Q: What does PET-OMAD-S (machine-learned potential) give for Y3In2AlN6 (P4mm)?
A: The ΔHf is -1.00 eV atom⁻¹.